Simulation summary

HSE06 predicts that the (110) face of Hf₄CN (space group I4₁md, tetragonal) (t_film = 5.3 Å) has a computed band gap of 0.00 eV. r2SCAN+D3(BJ) predicts that the (112̄0) face of Sc₂N (space group P6₃mc, hexagonal) (t_film = 6.4 Å) has a computed band gap of 0.00 eV. MVS gives the (100) surface of BaRh2GaAs (space group I4mm) (6.3 Å film) a computed band gap of 0.00 eV. HISS predicts that a two-dimensional (2D) nanosheet of Ga₃InTeSe₃ (space group Cm, monoclinic) (number of layers: 1) has a computed band gap of 2.20 eV.